Computed values

| formula | case | functional | remark | shortest Co-Co distance in the cluster [Å] | shortest distance to a surface O atom [Å] | net atomic charge summed over the cluster, Bader method [e] | net Hirshfeld spin moment of the cluster [μB] | cluster/support interaction energy with the isolated cluster kept at its adsorbed geometry (positive for attraction) [eV] |
|---|---|---|---|---|---|---|---|---|
| 4 Co atoms clustered on an α-cristobalite SiO2(101) surface having 4.9 single surface hydroxyls (one OH per Si) per nm² | lowest-energy structure lying parallel to the surface | r2SCAN+rVV10 | may include a change of the surface itself; the flat form isn't level | 2.29 | 2.10 | 0.15 | 7.9 | 1.42 |